DFT results

- hexagonal GaNi2Y (space group P6_3/mmc, #194), V_Ni^{0} defect, simulation box of 32 atoms: r2SCAN+rVV10 near-Fermi-level density of states (DOS, window half-width ≈ 0.4 eV) 0.583 states/eV per atom
- cubic IrFeTiHf (space group F-43m, #216), Hf_Ir^{0} defect, simulation box of 32 atoms: optB88-vdW near-Fermi-level density of states (DOS, window half-width ≈ 0.4 eV) 0.748 states/eV per atom, spin polarization near EF 24.67 %, net spin magnetic moment per cell 4.486 μB, maximum local spin moment 1.114 μB